DFT results

crystal; case; functional; remark; result
low-density amorphous structure of InGaZnO4 at 5.53 grams per cubic centimetre; "O atom (of a hydroxyl; neighbours In at 2.19 Å (which has 6 O), In at 2.20 Å (6 O), Zn at 2.27 Å (4 O); H at 0.981 Å; 0.98 Å from the defect) at interstitial H (charge +1; as a hydroxyl; nearest metals In at 2.6 Å, In at 2.6 Å, Zn at 2.8 Å, Ga at 3.0 Å and Ga at 3.0 Å), broadened by 1 eV, energy scale aligned to the experimental peak of ZnO"; LAK with a full core hole on r²SCAN geometries; "not checked against measurements; a learned potential made the glass"; "X-ray absorption cross-section σ at O K-edge peak 1 of 2 1.58 Mb; O K-edge absorption cross section at the 2nd of 2 peaks 0.59 Mb"
amorphous ternary oxide containing gallium and zinc in a mole ratio of 1 to 1; O atom (neighbours Ga at 1.81 Å (which has 4 O), Zn at 1.90 Å (4 O), Zn at 1.98 Å (4 O)), quenched, defect-free, sample ID 5, 1 eV broadening applied, energy calibrant: measured ZnO peak; r²SCAN with half a core hole; "not checked against measurements; a learned potential made the glass"; O K-edge XANES peak cross-section (only peak) 1.33 Mb